Relaxed structures from a DFT study of the reaction GaCl3(g) + NH2* → NH(GaCl2)* + HCl(g) (exchange with a surface group; the two bonds swap partners) at a surface In atom on otherwise H-covered InN(0001)

They can include metastable forms and reference structures, such as a clean host or a free molecule. Learned potentials proposed many of the starting structures, and made any amorphous part.

A slab (B3Cl3F9GaH19In48N49), relaxed in r2SCAN+rVV10 with the first 45 atoms held:
132
Lattice="12.2549 0 0 -6.1275 10.6131 0 0 0 30" pbc="T T F"
F 3.507 1.156 6
F 9.5 2.459 6
F -0.753 3.46 6
F -2.62 4.693 6
F 3.373 5.997 6
F 5.375 6.998 6
F 3.507 8.231 6
F -2.754 9.535 6
F -0.753 10.536 6
B 4.085 0 6.457
B -2.042 3.538 6.457
B 4.085 7.075 6.457
H 10.213 0 6.987
H 1.021 1.769 6.987
H 7.149 1.769 6.987
H 4.085 3.538 6.987
H 1.021 5.307 6.987
H 7.149 5.307 6.987
H -2.043 7.075 6.987
H -5.106 8.844 6.987
H 1.021 8.844 6.987
N 4.085 0 7.997
N 10.213 0 7.997
N 1.021 1.769 7.997
N 7.149 1.769 7.997
N -2.042 3.538 7.997
N 4.085 3.538 7.997
N 1.021 5.307 7.997
N 7.149 5.307 7.997
N -2.043 7.075 7.997
N 4.085 7.075 7.997
N -5.106 8.844 7.997
N 1.021 8.844 7.997
In 2.042 0 8.685
In 8.17 0 8.685
In -1.021 1.769 8.685
In 5.106 1.769 8.685
In 2.042 3.538 8.685
In 8.17 3.538 8.685
In -1.021 5.307 8.685
In 5.106 5.307 8.685
In -4.085 7.075 8.685
In 2.042 7.075 8.685
In -1.021 8.844 8.685
In 5.106 8.844 8.685
N -1.02 1.766 10.847
N 5.108 1.776 10.844
N 2.045 3.537 10.832
N 8.167 3.537 10.847
N -1.022 5.311 10.847
N -4.084 7.078 10.827
N 2.039 7.078 10.848
N -1.017 8.837 10.839
N 5.11 8.846 10.848
N -4.093 10.611 10.839
N 2.041 10.611 10.826
N 5.105 5.301 10.853
In 1.023 1.765 11.546
In 7.15 1.765 11.546
In 1.02 5.307 11.541
In 7.152 5.311 11.542
In -2.044 10.609 11.532
In 4.082 10.612 11.545
In -2.042 3.538 11.557
In 4.084 3.534 11.564
In -2.044 7.08 11.553
In 4.083 7.078 11.556
In -5.103 8.845 11.554
In 1.017 8.847 11.554
N 1.027 1.765 13.691
N 7.155 1.754 13.692
N -2.042 3.54 13.742
N 4.078 3.526 13.727
N 1.021 5.306 13.689
N 7.159 5.319 13.691
N -2.051 7.086 13.698
N 4.082 7.082 13.747
N -5.091 8.843 13.699
N 1.014 8.857 13.699
N -2.046 10.605 13.69
N 4.075 10.61 13.691
In 2.045 0.001 14.422
In 5.121 1.741 14.392
In 11.251 1.736 14.389
In 2.015 3.536 14.42
In 8.133 3.534 14.39
In -1.011 5.345 14.394
In 5.13 5.29 14.373
In 2 7.083 14.396
In -1.023 8.843 14.426
In 5.134 8.879 14.395
In 2.046 10.608 14.449
In -4.081 7.08 14.451
N 2.027 0.009 16.56
N 11.246 1.734 16.558
N 5.139 1.751 16.553
N 2.011 3.542 16.562
N 8.132 3.543 16.56
N -1 5.341 16.567
N 5.133 5.29 16.572
N 2.001 7.076 16.57
N 8.168 7.071 16.574
N -1.017 8.835 16.564
N 5.133 8.877 16.569
N 2.051 10.608 16.57
In -2.041 3.539 16.89
In 4.077 7.092 16.9
In 4.068 3.505 17.105
In -2.052 10.608 17.2
In 10.188 0 17.411
In 7.173 1.747 17.397
In 1.022 1.762 17.397
In 1.024 5.297 17.42
In 7.181 5.328 17.42
In -2.056 7.092 17.389
In -5.08 8.84 17.384
In 1.012 8.872 17.388
H 1.024 1.765 19.123
H 7.141 1.773 19.122
H 1.021 5.323 19.147
H 7.125 5.289 19.146
H -2.031 7.111 19.124
H -5.025 8.894 19.121
H 0.951 8.868 19.124
H 4.124 10.603 19.138
N -2.097 10.528 19.427
Cl 4.101 3.416 19.643
H -2.947 10.002 19.648
H -1.326 9.91 19.689
Ga 4.079 1.359 20.735
Cl 5.921 1.268 21.805
Cl 2.263 1.354 21.852

A slab (B3Cl2F9GaH18In48N49), relaxed in r2SCAN+rVV10 with the first 45 atoms held:
130
Lattice="12.2549 0 0 -6.1275 10.6131 0 0 0 30" pbc="T T F"
F 3.507 1.156 6
F 9.5 2.459 6
F -0.753 3.46 6
F -2.62 4.693 6
F 3.373 5.997 6
F 5.375 6.998 6
F 3.507 8.231 6
F -2.754 9.535 6
F -0.753 10.536 6
B 4.085 0 6.457
B -2.042 3.538 6.457
B 4.085 7.075 6.457
H 10.213 0 6.987
H 1.021 1.769 6.987
H 7.149 1.769 6.987
H 4.085 3.538 6.987
H 1.021 5.307 6.987
H 7.149 5.307 6.987
H -2.043 7.075 6.987
H -5.106 8.844 6.987
H 1.021 8.844 6.987
N 4.085 0 7.997
N 10.213 0 7.997
N 1.021 1.769 7.997
N 7.149 1.769 7.997
N -2.042 3.538 7.997
N 4.085 3.538 7.997
N 1.021 5.307 7.997
N 7.149 5.307 7.997
N -2.043 7.075 7.997
N 4.085 7.075 7.997
N -5.106 8.844 7.997
N 1.021 8.844 7.997
In 2.042 0 8.685
In 8.17 0 8.685
In -1.021 1.769 8.685
In 5.106 1.769 8.685
In 2.042 3.538 8.685
In 8.17 3.538 8.685
In -1.021 5.307 8.685
In 5.106 5.307 8.685
In -4.085 7.075 8.685
In 2.042 7.075 8.685
In -1.021 8.844 8.685
In 5.106 8.844 8.685
N 2.039 -0.001 10.847
N 5.109 1.77 10.847
N 11.234 1.765 10.847
N 2.041 3.54 10.827
N 8.167 3.538 10.85
N -1.018 5.309 10.848
N 5.109 5.302 10.847
N -4.086 7.076 10.829
N 2.033 7.077 10.839
N -1.017 8.84 10.847
N 5.109 8.853 10.839
N 2.044 10.609 10.827
In 1.022 1.772 11.544
In 7.153 1.762 11.543
In 4.081 3.536 11.547
In -2.044 7.076 11.545
In 4.08 7.083 11.536
In 7.145 8.844 11.549
In -2.039 3.537 11.556
In 1.025 5.31 11.553
In 7.15 5.309 11.552
In 1.024 8.843 11.557
In -2.042 10.61 11.555
In 4.083 10.611 11.554
N 1.024 1.779 13.689
N 7.161 1.752 13.691
N -2.037 3.537 13.745
N 4.071 3.533 13.696
N 1.034 5.308 13.699
N 7.152 5.319 13.708
N -2.052 7.077 13.694
N 4.074 7.094 13.698
N 1.032 8.847 13.703
N 7.146 8.838 13.695
N -2.041 10.608 13.738
N 4.075 10.606 13.699
In 2.008 0.001 14.389
In 11.25 1.73 14.396
In 5.13 1.791 14.385
In 2.033 3.539 14.445
In 8.142 3.529 14.377
In -0.998 5.339 14.395
In 5.09 5.312 14.36
In -4.08 7.092 14.437
In 2.033 7.078 14.432
In -0.998 8.813 14.4
In 5.112 8.856 14.424
In 2.046 10.605 14.464
N 5.092 5.303 16.508
N 2.006 0.005 16.555
N -1.001 1.733 16.567
N 5.145 1.78 16.558
N 2.023 3.536 16.574
N 8.14 3.525 16.573
N -1.001 5.343 16.563
N -4.083 7.091 16.582
N 2.019 7.073 16.583
N -1.009 8.8 16.572
N 5.126 8.873 16.568
N 2.042 10.607 16.585
In -2.024 3.537 16.897
In -2.044 10.604 16.9
In 4.082 7.093 17.128
In 7.128 5.326 17.165
In 4.059 3.541 17.288
In 7.158 1.73 17.438
In 1.03 1.782 17.406
In 1.039 5.302 17.42
In -2.057 7.07 17.419
In 7.14 8.848 17.418
In 1.036 8.851 17.415
In 4.066 10.602 17.414
H 10.254 0.044 19.14
H 1.07 1.764 19.138
H 0.954 5.277 19.146
H 6.832 5.266 19.056
H -2.08 7.015 19.147
H 0.962 8.848 19.143
H -4.977 8.888 19.138
H 7.286 1.817 19.156
N 4.469 3.64 19.311
Cl 4.385 7.078 19.627
H 3.758 3.296 19.948
Ga 5.458 4.983 20.018
Cl 6.129 5.148 22.028
